First-principles data

At the r2SCAN+SOC level, Sn_In in PdZnIn4 in #123 (substituted fraction x = 1/16) shows a DOS within ~0.4 eV of EF of 0.322 states/eV per atom.
According to PBEsol, neutral V_N (next to 4 Hf and 2 Ti) in Hf3TiN4 in #65 (32-atom supercell) has a DOS within ~0.4 eV of EF of 0.359 states/eV per atom.
According to r2SCAN, Zr3TaC2N2 in #166 has a DOS within ~0.4 eV of EF of 0.291 states/eV per atom.
At the HLE17 level, WAlC2 in #156 shows a DOS within ~0.4 eV of EF of 0.455 states/eV per atom.
At the HSE12 level, neutral V_In in Sc3Pt4In in #166 (32-atom supercell) shows a DOS within ~0.4 eV of EF of 0.394 states/eV per atom.
At the r2SCAN+SOC level, In_Ag in YPtAg2 in #139 (substituted fraction x = 1/18) shows a DOS within ~0.4 eV of EF of 0.300 states/eV per atom.
At the LDA level, In_Ge in Sc4GeTe3 in #65 (substituted fraction x = 1/4) shows a DOS within ~0.4 eV of EF of 0.511 states/eV per atom.
At the LDA level, neutral V_Pt (next to 2 Al and 10 Pt) in Pt7Al in #225 (32-atom supercell) shows a DOS within ~0.4 eV of EF of 0.988 states/eV per atom.
According to PBEsol, Nb3Mn8In in P3m1 has a DOS within ~0.4 eV of EF of 1.250 states/eV per atom, a DOS spin polarization near EF of 0.74 % and a maximum atom-resolved spin moment of 0.497 μB.
According to r2SCAN, MgCdCuZn3O6 in P3 has a DOS within ~0.4 eV of EF of 0.256 states/eV per atom, a DOS spin polarization near EF of -97.09 %, a maximum atom-resolved spin moment of 0.646 μB and a mixing enthalpy with respect to P31m MgCd2Zn3O6 and P31m MgCu2Zn3O6 of 14.77 meV per atom.
At the PBEsol level, Zr_La in La2Ir3CoSi4 in #115 (substituted fraction x = 1/6) (remark: doubtful: it relaxed to a cell whose proportions differ from the given one's by over 8%) shows a DOS within ~0.4 eV of EF of 0.494 states/eV per atom.
According to PBEsol, Ga substituting for Sn (site 2 of 4) in Sn4GeSi7 in P1 (1 in 12) has a DOS within ~0.4 eV of EF of 0.082 states/eV per atom.
At the r2SCAN+SOC level, Si_Al (12-fold site) in CoAl4 in #139 (substituted fraction x = 1/36) shows a DOS within ~0.4 eV of EF of 0.416 states/eV per atom.
According to r2SCAN, Au2Cu2Sn in #107 has a DOS within ~0.4 eV of EF of 0.283 states/eV per atom.
According to OFR2, Sb substituting for Sn in A15 Nb3Sn in Pm-3n (1 in 8) has a DOS within ~0.4 eV of EF of 1.143 states/eV per atom.
At the HISS level, Sc2Ag3 in I4/mmm shows a DOS within ~0.4 eV of EF of 0.448 states/eV per atom.